Calculated properties

SevenNet-0 (machine-learned potential) run on ScZr3Cu4 (P4/mmm) finished: formation energy per atom = -0.15 eV atom⁻¹
HSE06 hybrid DFT run on BaSrAl4 (F-43m), neutral Al vacancy, vs. pure elements, 24 atoms/cell (remark: doubtful: it includes the strain energy of another functional's geometry) finished: formation energy E_f = 1.11 eV
r2SCAN meta-GGA run on CaYSc2Se4 (P2/m), Sr-for-Ca substitution, 1/4 substitution finished: substitutional energy = 0.17 eV
r2SCAN meta-GGA run on SrNiCuSi(11-20) slab (R3m), slab thickness = 8.1 Å finished: mean density of states in a window of roughly ±0.2 eV centred on EF = 0.545 states/eV per atom
v2-sregTM run on Hf3C2O (C2/m) finished: mean density of states in a window of roughly ±0.4 eV centred on EF = 0.237 states/eV per atom
DFT (PBEsol) run on FeRh4Si2 (R-3m), Zn-for-Fe substitution, 1/4 substitution finished: substitutional energy = -0.79 eV
rev-vdW-DF2 run on MgBi2 (C2/m), neutral Bi vacancy (12-fold site), cell size N_atoms = 36 (remark: doubtful: the cells may differ in a second way, such as a distortion that only some of them made, so their differences needn't come from the stated change) finished: mean density of states in a window of roughly ±0.4 eV centred on EF = 0.414 states/eV per atom
TM run on WAs2 (C2/m), Ru substituting for W, 1 in 12 finished: mean density of states in a window of roughly ±0.4 eV centred on EF = 0.384 states/eV per atom
HSE06 hybrid DFT run on AgCu2SbSe4 (I-42m), Hg-for-Ag substitution, 1/4 substitution finished: mean density of states in a window of roughly ±0.4 eV centred on EF = 0.179 states/eV per atom
DFT (PBEsol) run on SrCu2B2O6 (I4/mcm), Al-for-B substitution, 1/8 substitution (remark: not the ground state; doubtful: two programs disagree under PBEsol) finished: net magnetic moment of the simulation cell (spin only) = 8 Bohr magnetons
r2SCAN meta-GGA run on La4GeSb (P2_1/m) finished: minimum atomic pair distance r_min = 3.011 Å
PET-OMat-S (machine-learned potential) run on MoGaO3 (C2/c) (remark: not the ground state) finished: average volume per atom = 13.6 A^3/atom